Calculations on the gas-phase reaction Ru(mmp)2 → Ru(mmp) + mmp (mmp: 1-methoxy-2-methyl-2-propoxo) with ωB97M(2)//PBE0-D3(BJ) (remark: not checked against measurements) yield a BDE_298 of 473.3 kJ mol⁻¹.
Calculations on the gas-phase reaction As(SiH3)3 → As(SiH3)2 + SiH3 with PBE0-D3(BJ) yield a BDE_298 of 279.0 kJ mol⁻¹ and a reaction entropy at 298 K and 1 bar of 170 J/(mol K).
With PBE0-D3(BJ), we obtain for the gas-phase reaction BCl(NH2)2 → BCl(NH2) + NH2 (remark: not checked against measurements) a BDE_298 of 524.8 kJ mol⁻¹ and a reaction entropy at 298 K and 1 bar of 170 J/(mol K).
With ωB97M(2)//PBE0-D3(BJ), we obtain for the gas-phase reaction ZnMeEt → ZnMe + Et (remark: the same calculation in ωB97M-V missed its lab check) a BDE_298 of 288.8 kJ mol⁻¹.